| formula | space group | case | method | r2SCAN mean-field band gap underlying one-shot GW [eV] |
|---|---|---|---|---|
| CuV$_2$O$_6$ (copper vanadium oxide) | P$\bar{1}$ | start: r²SCAN | DFT (r2SCAN) | 1.44 |